Simulation summary

r²SCAN predicts that ZnGa2S4 in I-42m has a quadrupole coupling size (Ga) of 1.94 MHz, a highest NQR line (Ga) of 0.972 MHz, a field gradient Vzz (S) of -10.6 ×10²¹ V/m², a field gradient's asymmetry (S) of 0.47, a quadrupole coupling size (S) of 17.8 MHz and a highest NQR line (S) of 9.24 MHz.

r²SCAN gives SrAg$_{10}$Al$_2$ in #69 a quadrupole coupling size (Al) of 2.44 MHz and a highest NQR line (Al) of 0.732 MHz.

r²SCAN gives CuS$_2$ in #58 a quadrupole coupling size (S) of 30.4 MHz and a highest NQR line (S) of 15.3 MHz.

r²SCAN predicts that InGaIrO$_6$ in #163 has a quadrupole coupling size (Ga) of 7.12 MHz, a highest NQR line (Ga) of 3.56 MHz, a field gradient Vzz (O) of 6.89 ×10²¹ V/m², a field gradient's asymmetry (O) of 0.87, a quadrupole coupling size (O) of 4.27 MHz and a highest NQR line (O) of 1.15 MHz.